DFT results

With DFT-PBEsol, we obtain for ordered Ni₂Ge₀.₇₅Si₀.₂₅ in Imm2 a mean density of states in a window of roughly ±0.4 eV centred on EF of 0.553 states/eV per atom.

With HISS, we obtain for a (010)-oriented surface of CaZr₅N₆ in C2/m (9.7 Å thick) (remark: doubtful: it includes the strain energy of another functional's geometry) a surface energy of 3.4 J/m^2.

Calculations on silicon-site bismuth in InSiTe₃ in P3̄1m (dopant: Bi, 25%) with DFT (LDA) (remark: doubtful: the moment doesn't fit the electron count, so bands are partly filled on this k-mesh) yield a cell spin magnetic moment of 0.679 μB and a highest spin magnetic moment among all atomic sites of 0.111 μB.

Calculations on titanium-site bismuth in strontium hexafluorotitanate (SrTiF₆) in Fm3̄m (substitution level 1/4) with LDA+U yield a cell spin magnetic moment of 1 μB and a highest spin magnetic moment among all atomic sites of 0.232 μB.

Calculations on BaCdOS in P6₃mc with DFT-PBEsol yield a G_VRH of 22.06 GPa, an aggregate Young's modulus Y (VRH) of 58.59 GPa, a C11 of 95.96 GPa, a C12 of 51.39 GPa and a C13 of 41.64 GPa.

Calculations on a two-dimensional structure of NbWS₄ in Cm (1-layer) with r2SCAN+D3(BJ) yield a cleavage energy of 0.5 J/m^2.

Calculations on a neutral platinum vacancy defect in Pt₃Cu₅ in R3̄m (periodic cell with 32 atoms) with DFT-r2SCAN yield an avg. 1NN radial relaxation around the defect (+ outward, − inward) of -0.055 angstrom and a largest displacement of a host atom of 0.065 angstrom.

Calculations on SrS₂O in Aea2 with DFT (LDA) (remark: doubtful: it includes the strain energy of another functional's geometry) yield an energy of mixing ΔE_mix (reference states: SrS₃ and SrO₃, both in space group Aea2) of 95.02 meV/atom.

With optB88-vdW, we obtain for tantalum-site bismuth in Zr₃TaS₈ in R3̄m (substitution level 1/4) a ΔE_sub of 2.5 eV.

With DFT-HSE06, we obtain for selenium-site arsenic (site 1 of 5) in ordered PtS₀.₂₅Se₁.₂₅Te₀.₅ in P3m1 (substitution level 1/15) (remark: doubtful: it includes the strain energy of another functional's geometry) a ΔE_sub of 0.1 eV.

With PET-MAD-S 1.6+D3(BJ) (machine-learned potential), we obtain for Po₃Bi₂ in R3̄m an enthalpy of formation of -0.1 eV/atom.

Calculations on a (100)-oriented surface of Sr₂ScO₃Cl in P4/nmm (10.2 Å thick) with DFT-PBEsol yield a surface energy of 0.8 J/m^2.

With r2SCAN+SOC, we obtain for a neutral silver vacancy defect (14-fold site) in BaAg₆P₂ in P4/mmm (relative to the pure elements, supercell of 36 atoms) (remark: doubtful: it includes the strain energy of another functional's geometry) an E_form of 0.9 eV.

Calculations on elpasolite K₂NaCuF₆ with DFT-PBEsol (remark: not the ground state) yield a B0 of 48 GPa.

Calculations on CoNiPtSi3 in Pm with PET-OMat-S (machine-learned potential) yield an enthalpy of formation of -0.5 eV/atom.

With DFT-r2SCAN, we obtain for a neutral aluminum vacancy defect (next to 3 N) in GaAlNAs in Cm (periodic cell with 36 atoms) a mean density of states in a window of roughly ±0.4 eV centred on EF of 0.188 states/eV per atom.